First-principles data

[r2SCAN+U] CeMn₂Ge₄O₁₂ (P4/nbm), point defect Mgᵢ: net cell magnetic moment change ΔM for one added Mg atom = 0.13 μ_B